First-principles data

- Ca4Rh7Sn6 (Im-3m): DFT (r2SCAN) number of 4d electrons per rhodium atom in filled states 8.6, rhodium 4d band centre (filled states only, Fermi level at zero) -1.98 eV, number of 5s electrons per tin atom in filled states 1.5, tin 5s band centre (filled states only, Fermi level at zero) -7.52 eV, number of 5p electrons per tin atom in filled states 2.9, tin 5p band centre (filled states only, Fermi level at zero) -2.67 eV
- Ta<sub>2</sub>Ru<sub>5</sub>SnB<sub>2</sub> (P4/mbm), 119Sn Mössbauer parameters: DFT (r2SCAN) δ<sub>IS</sub> (Sn, rel. to CaSnO<sub>3</sub> or SnO<sub>2</sub>) 1.23 mm/s, Sn quadrupole splitting -0.68 mm/s, V<sub>zz</sub> at the Sn nucleus 8.15 ×10²¹ V/m², η<sub>Q</sub>(Sn) 0.00